Computed values

Si8CGe7 (#6), Ga_Si center (site 4 of 8), 6.25% Ga doping by TM -> density of states within about 0.4 eV of the Fermi level 0.138 states/eV per atom
C54-TiSi2, Sb_Ti center, 1/12 substitution by PBEsol -> density of states within about 0.4 eV of the Fermi level 0.396 states/eV per atom
TaTi3Ge2Si6 (#21), neutral Si_Ge center, 24-site supercell by SCAN+rVV10 -> density of states within about 0.4 eV of the Fermi level 0.273 states/eV per atom
yttrium iron silicide YFe6Si6 (#191) by r2SCAN -> density of states within about 0.4 eV of the Fermi level 0.469 states/eV per atom, spin polarisation near the Fermi level -15.40 %, largest spin moment on one atom 2.221 μB
intermetallic CrPt12Pd3 (#123), Fe_Pt center (site 2 of 5), 8.33% Fe doping by r2SCAN -> density of states within about 0.4 eV of the Fermi level 1.018 states/eV per atom, spin polarisation near the Fermi level 9.44 %, net spin moment of the cell 9.105 μB, largest spin moment on one atom 3.585 μB
Hf4IrZn3 (Pmmm), neutral N interstitial, 32-atom cell by r2SCAN+SOC -> density of states within about 0.4 eV of the Fermi level 0.481 states/eV per atom
HfZrTi2N4 (R-3m), Nb substituting for Hf, 1 in 4 by r2SCAN -> density of states within about 0.4 eV of the Fermi level 0.380 states/eV per atom
Fe5Co7 (P3m1), Ir substituting for Co (site 7 of 7), 4.76% Ir by r2SCAN -> density of states within about 0.4 eV of the Fermi level 0.966 states/eV per atom, spin polarisation near the Fermi level -65.19 %
barium calcium ruthenium oxide Ba2CaRuO6 (#87), neutral V_O center (site 1 of 2), 30-site supercell by HSE06 (remark: not the ground state; doubtful: the run may have ended in a false, metastable or unconverged electronic or spin state) -> density of states within about 0.4 eV of the Fermi level 0.196 states/eV per atom, spin polarisation near the Fermi level 98.83 %
Pd12In3Sb (P4/mmm), neutral H interstitial, 32-atom cell by HSE06 -> density of states within about 0.4 eV of the Fermi level 0.341 states/eV per atom
Y8CuSe7 (I4/mmm) by HISS -> density of states within about 0.4 eV of the Fermi level 0.363 states/eV per atom
calcium indium tin telluride CaIn2SnTe4 (#10) by LDA -> density of states within about 0.4 eV of the Fermi level 0.457 states/eV per atom
A15 Cr, Lu_Cr center (14-fold site), 6.25% Lu doping by HSE06 -> density of states within about 0.4 eV of the Fermi level 0.512 states/eV per atom
intermetallic RhPt5Zn6 (#10), neutral V_Zn center (next to 6 Pt, 2 Rh and 4 Zn), 24-site supercell by r2SCAN -> density of states within about 0.4 eV of the Fermi level 0.321 states/eV per atom
hafnium niobium titanium oxide HfNbTi2O8 (#21), neutral V_O center (next to 1 Hf and 2 Ti), 36-site supercell by HSE06 -> density of states within about 0.4 eV of the Fermi level 0.115 states/eV per atom, spin polarisation near the Fermi level 73.38 %, net spin moment of the cell 2.999 μB, largest spin moment on one atom 0.565 μB
fluorite-type CoSi2 (#225), Cd_Si center, 25% Cd doping by v2-sregTM -> density of states within about 0.4 eV of the Fermi level 0.589 states/eV per atom
Mo3VSe8 (Pmm2), S substituting for Se (site 2 of 4), 3.12% S by LDA -> density of states within about 0.4 eV of the Fermi level 0.351 states/eV per atom
Ga7InN7As (#6), neutral V_N center (site 3 of 7), 32-site supercell by PBEsol -> density of states within about 0.4 eV of the Fermi level 0.113 states/eV per atom
intermetallic CrMnPd6 (#123) by PBEsol -> density of states within about 0.4 eV of the Fermi level 1.163 states/eV per atom, spin polarisation near the Fermi level 37.83 %, largest spin moment on one atom 3.889 μB
intermetallic Mg3Pd2AuGa3 (#189), neutral Mg_Pd center, 27-site supercell by rev-vdW-DF2 (remark: doubtful) -> density of states within about 0.4 eV of the Fermi level 0.291 states/eV per atom
SrNi2Al9 (P6/mmm), neutral Al vacancy (2-fold site), 24-atom cell by rMGGAC (remark: doubtful: the run may have ended in a false, metastable or unconverged electronic or spin state) -> density of states within about 0.4 eV of the Fermi level 0.199 states/eV per atom
Sc2NbSi2 (P4/mbm) by LDA -> density of states within about 0.4 eV of the Fermi level 0.841 states/eV per atom
palladium gallium antimonide Pd12GaSb3 (#123), neutral Pd_Sb center (site 2 of 2), 32-site supercell by PBEsol -> density of states within about 0.4 eV of the Fermi level 0.588 states/eV per atom
intermetallic LaNiGa3 (#107) by r2SCAN+SOC -> density of states within about 0.4 eV of the Fermi level 0.469 states/eV per atom
intermetallic Fe4Pt3Ni9 (#65) by r2SCAN -> density of states within about 0.4 eV of the Fermi level 0.618 states/eV per atom, spin polarisation near the Fermi level -58.99 %, largest spin moment on one atom 3.348 μB
Ba2Ti5O9 (P4/mmm) by PBEsol -> density of states within about 0.4 eV of the Fermi level 0.340 states/eV per atom
intermetallic Au6AgSn8 (#148), As_Sn center (6-fold site), 1/16 substitution by PBEsol -> density of states within about 0.4 eV of the Fermi level 0.404 states/eV per atom
intermetallic W2Ir3Zn (#123), neutral V_Ir center (next to 4 Ir, 4 W and 4 Zn), 24-site supercell by PBEsol -> density of states within about 0.4 eV of the Fermi level 0.513 states/eV per atom
Fe2Ir2Rh2Pt3 (Cm) by r2SCAN (remark: not the ground state) -> density of states within about 0.4 eV of the Fermi level 0.921 states/eV per atom, spin polarisation near the Fermi level 0.27 %, largest spin moment on one atom 3.439 μB
tantalum niobium silicide TaNb2Si2 (#127), neutral V_Ta center, 30-site supercell by HSE06 -> density of states within about 0.4 eV of the Fermi level 0.327 states/eV per atom
intermetallic Ni6ZnAl8 (#148) by SOGGA (remark: doubtful) -> density of states within about 0.4 eV of the Fermi level 0.344 states/eV per atom
Pt5S2Se3Te5 (#156) by rVV10 -> density of states within about 0.4 eV of the Fermi level 0.360 states/eV per atom